orthorhombic In5AlAs6 [Immm] by TPSS (remark: doubtful: it includes the strain energy of another functional's geometry) -> heat of formation 0.08 eV/atom
trigonal Ga2TeSe [P3m1] by r2SCAN+D3(BJ) -> electron effective mass m* 0.14 m_0
rhombohedral Mg2GeZn2O5 [R3m] by DFT (PBE) -> ρ 4.210 g cm⁻³, ⟨dNN⟩ 2.014 Å, lattice parameter a 3.289 Å, c 41.92 Å, ⟨dNN⟩ (Ge site, 4-fold coordination) 2.230 Å
CsKTeCl6 [F-43m] by vdW-DF-C09 -> calculated smallest direct gap 2.504 eV
tetragonal Ca2RuTaO6 [P4/mmm], in the Sr2RuTaO6 lattice by DFT (PBEsol) -> density of states N(E) averaged over approximately EF ± 0.2 eV 0.282 states/eV per atom, spin polarisation near the Fermi level -36.23 %, largest atomic spin magnetic moment 0.750 μB
monoclinic GaAlN2 [Cm], biaxial ε∥ = -2%, (010) plane by CHGNet 0.3.0 (machine-learned potential) -> energy relative to the unstrained structure 7.598 meV/atom, mean in-plane stress (negative in compression) -5.246 GPa
GeSb2SeTe3, 2D sheet by HSE06@PBE -> calculated smallest direct gap 0.770 eV
orthorhombic ZrPtSi [Pnma], biaxial ε∥ = +2.25%, (001) plane by DFT (r2SCAN) -> calculated band gap Eg 0.00 eV